According to SCAN, 2H-GaP (remark: doubtful: it includes the strain energy of another functional's geometry) has an energy relative to the zinc blende structure of 9.41 meV/atom.